| Crystal | Symmetry | Method | Result |
|---|---|---|---|
| strontium gold nitride Sr₃AuN | Pm3̄m | TM | cell volume per atom 27 A^3/atom |
| calcium zinc phosphide CaZnP | C2/m | r²SCAN | cell volume per atom 21 A^3/atom |
| Ag₂AuAsSe₄ | I4̄ | GGA-PBEsol | calculated E_gap 0.0 eV |
| Zr-Ni-Cd-Al compound ZrNiCdAl | P6̄m2 | r²SCAN | electronic DOS in a window of about ±0.2 eV centered on the Fermi energy 0.398 states/eV per atom |